First-principles data

hydroxylated cubic bixbyite In₂O₃(111) (3.4 bridging OH/nm²), Sn atom (in C6H18N3Sn; bonded to 3 N, and to O of the surface) of the adsorbed product of the step O-H* + Sn(NMe2)4 → O-Sn(NMe2)3* + HNMe2, surface concentration Γ = 0.56 nm⁻²; HSE06 ΔSCF on r²SCAN+rVV10 geometries (remark: not checked against measurements; the product may have lower forms); Sn 3d5/2 binding energy shift with respect to the Sn atom bonded to 4 N in Sn(NMe2)4 vapour -0.45 eV
hydroxylated rutile SnO2(110), with 4.7 terminal OH and 4.7 bridging OH per nm², surface Sn atom (bonded to 5 O, and to O of the adsorbate; 1.9 Å below the adsorbate-free surface's top heavy atom) beside the adsorbed product of the step OH* + AcOH → OAc* + H2O, coverage 0.78 per nm²; r²SCAN ΔSCF on r²SCAN+rVV10 geometries (remark: its lab check passed, but had no case like this; the product may have lower forms); Sn 3d5/2 relative binding energy (substrate line set to zero) 0.24 eV; initial-state term of ΔE_B(Sn 3d5/2) relative to the substrate line 0.11 eV; Sn 3d5/2 XPS shift due to final-state effects, measured from the substrate's own peak 0.13 eV